PET-MAD, on structures that it relaxed and DFT didn't predicts that the (150) surface of TbCuSi2 [Cmcm] (remark: on (150), O next to Tb, H to Si and Tb) has an energy barrier for H2O(ads) dissociation from a machine learning force field (MLFF), with structures optimised by the same model of 0.59 eV, a H2O dissociation TS energy from a machine-learning potential on structures it optimized of -0.28 eV and a H2O dissociation final-state energy EFS (adjacent fragments, ML potential energies and geometries) of -0.96 eV. r2SCAN meta-GGA predicts that the (112) surface of Ba7CaW8O32 [I-4] has a surface energy γ of 0.54 J m-2. r2SCAN+rVV10 gives InNd2Te [R-3m] a modulus of rigidity (G) of 26 GPa and a Young's modulus (Y) of 67 GPa. HSE06 (on a learned potential's structures, which DFT didn't relax again where its forces were small, with any size correction from that potential's own relaxations, and in HSE06's lattice) gives Co2SiO4 [Imma] an Em (Cu_i, lowest-barrier path, HSE06) of 1.537 eV. r2SCAN+U gives InCu8Sr7O16 [I-4m2] a volumetric mass density of 5.96 g/cm3, a decomposition energy (negative if stable) of 51 meV per atom and a N(EF) of 0.11 per eV per atom. HSE06 hybrid DFT gives Zn2SeS [R3m] a theoretical E_gap of 2.54 eV. r2SCANh gives a neutral missing O atom (VO) in lanthanum orthoferrite (FeLaO3) a vacancy-induced change in total magnetic moment of 0.00 μ_B. r2SCAN meta-GGA gives ScBiBa2O6 [Fm-3m] a volume per atom of 14.7 Å3/atom.